Compound  Case  Theory  Remark  net Mo growth per cycle at 100 °C [atoms/nm²]  net Si growth per cycle at 100 °C [atoms/nm²]
thermal ALD MoSi2 grown on Si-terminated (10-11) hexagonal MoSi2 with MoF5, SiCl4 and H2 dosed in that order  doses: 10 Pa for 2 s then 100 Pa for 10 s then 100 Pa for 10 s, with 5 s purges  a mean-field microkinetic model on rev-vdW-DF2 (worse than guessing on published processes)  this model missed its lab check; saturation is unsure, as dense layers rebuild the surface; no growth of MoSi2; that may be false, as this functional puts deposition too far uphill; the outcome rests on a by-product's vapour pressure, which is very unsure  0.00  0.00